Simulation summary

[RPBE on rescaled r2SCAN geometries] Al (No. 225), suspended (111)-oriented film, 2.3 nm in thickness,, 10 monolayers (remark: this method missed its lab check on elements' work functions): Φ = 3.94 eV
[rev-vdW-DF2] an adlayer of atomic C on Si-terminated C49-TiSi2(021) (axes a < c < b), 1.36 nm² cell (remark: the surface itself rearranges; lies above a mixture of thinner and denser layers in rev-vdW-DF2): surface work function at 8.1 adsorbates/nm² = 4.61 eV, q_Bader per adsorbate (average, 8.1 nm⁻²) = -2.21 e
[RPBE//r2SCAN+rVV10] initially bare NiAl(110), after adsorbing 26.0 H per nm², 0.92 nm² cell (remark: a rebuilt layer, which a real surface needn't reach; r2SCAN+rVV10 missed its lab check on level shifts): electron work function = 4.46 eV, work function shift with respect to the unmodified surface = -0.16 eV
[r2SCAN+rVV10] clean (111) surface of copper, inhibitor layer of pyridine (bound by pyridine → C5H4N* + ½ H2), surface cell area 1.48 nm², 0.7 molecules nm⁻²: workfunction = 4.07 eV
[rev-vdW-DF2] ruthenium (10-15) surface with adsorbed C₆H₆, cell cross-section 1.35 nm^2: surface work function at 3.0 adsorbates/nm² = 3.62 eV, q_Bader per adsorbate (average, 3.0 nm⁻²) = -0.50 e
[rev-vdW-DF2] an adlayer of Cp on Co/Si-terminated CoSi(100), 1.56 nm² cell: surface work function at 5.1 adsorbates/nm² = 4.48 eV, q_Bader per adsorbate (average, 5.1 nm⁻²) = -0.18 e
[r2SCAN+rVV10] bare Mo(110), full inhibitor layer of hexamethyldisilazane (bound by SiMe3(NHSiMe3) → SiC3H10N* + SiC3H9*), 1.54 nm² cell, 1.3 molecules per nm²: workfunction = 3.41 eV
[rev-vdW-DF2] layer of adsorbed NH on Mo/Si-terminated tetragonal MoSi₂(110), cell cross-section 1.25 nm^2: surface work function at 8.0 adsorbates/nm² = 2.41 eV, q_Bader per adsorbate (average, 8.0 nm⁻²) = -1.46 e